Calculated properties

According to r²SCAN+rVV10, the band of the bend of NH bonded to Mo and Si (the higher in wavenumber of 2 such; one mode per cell) at the reacting site after the step N-H* + MoO2Cl2 → N-MoO2Cl* + HCl on Si(100)-(2×1) with coadsorbed NH2 and H (one pair per dimer, all NH2 along one edge of the dimer row) (lateral cell size 1.2 nm²) (remark: the product may have lower forms) has an ω_harm of 1160 cm-1. At the RPBE at r²SCAN's lattice level, C on Al's site next to interstitial O in α-Al2O3 (R-3c) (charge +2, C1 symmetry, local vibrational mode: the highest of 5) (remark: its lab check passed, but had no case like this) shows a harmonic vibrational wavenumber of 1133 cm-1. At the ωB97X-D3(BJ) level, gaseous LuOCl⁻ (doublet, anion of: chlorooxolutetium) shows an ω_1 (harmonic, 3 modes in ascending order) of 131 cm-1, an ω_2 (harmonic, 3 modes in ascending order) of 270 cm-1 and an ω_3 (harmonic, 3 modes in ascending order) of 792 cm-1. At the DFT (PBEsol) level, the band of the antisymmetric C-H stretch of CH3 bonded to Si (6 modes per cell) at the reacting site after the step O-H* + SiMe3Cl → O-SiMe3* + HCl on amorphous SiO2 with 4.1 OH per nm² (1.5 nm² cell) (remark: such values missed their lab check in r2SCAN+rVV10; one small patch, and a learned potential made the glass; the product may have lower forms) shows an ω_harm (intensity-weighted mean) of 3035 cm-1. At the r²SCAN+rVV10 level, the band of the bend of SiH bonded to three C (6 modes per cell) at the reacting site before the step SiH4(g) → SiH3* + H* (at two bonded surface atoms (bare Si and bare C)) on 4H-SiC(11-20) with adsorbed H covering the rest of the surface (lateral cell size 1.1 nm²) (remark: less sure, as it couples to atoms that were held) shows an ω_harm (intensity-weighted mean) of 803 cm-1 and a harmonic wavenumber ν̃ of the deuterated analogue (D instead of H) of 601 cm-1. According to DFT (PBEsol), the band of the O-H stretch of OH bonded to Hf (one mode per cell) at the reacting site after the step Mo(CO)6 → Mo(CO)5* + CO on hydroxylated m-HfO2(-111) with 2.3 terminal and 2.3 bridging OH groups per nm² (lateral cell size 1.3 nm²) (remark: such values missed their lab check in r2SCAN+rVV10; the product may have lower forms) has an ω_harm of 3697 cm-1. According to r²SCAN+rVV10, the band of the symmetric N-H stretch of hydrogen-bonded NH2 bonded to Si (the higher in wavenumber of 2 such; 2 modes per cell) at the reacting site after the step N-MoF5* + NH3 → N-MoF4(NH2)* + HF (earlier: MoF6 binds at N-H and loses F as HF; one surface proton had also moved) on β-phase Si3N4 (0001) surface with areal densities of 6.0 NH2/nm² and 6.0 NH/nm² (lateral cell size 1.5 nm²) (remark: such values missed their lab check in r2SCAN+rVV10; the product may have lower forms) has an ω_harm (intensity-weighted mean) of 3524 cm-1 and a harmonic wavenumber ν̃ of the deuterated analogue (D instead of H) of 2552 cm-1.